Computed values

Task: estimate the GGA-PBEsol result for BaBSe₃ (space group #1) (remark: without LO-TO splitting).
Answer: highest phonon wavenumber at q = 0 (without LO–TO splitting) 812 cm^-1

Q: What does GGA-PBEsol give for In7As2Sb5 (space group R3m) (+1.5% uniaxial strain along [11-20], other dimensions held) (remark: without LO-TO splitting)?
A: The highest phonon wavenumber at q = 0 (without LO–TO splitting) is 200 cm^-1.

Q: What does r²SCAN give for PbSn (space group #53) (remark: without LO-TO splitting)?
A: The highest phonon wavenumber at q = 0 (without LO–TO splitting) is 177 cm^-1.

Task: estimate the GGA-PBEsol result for MgTiPtPd (space group F-43m) (remark: without LO-TO splitting).
Answer: highest phonon wavenumber at q = 0 (without LO–TO splitting) 303 cm^-1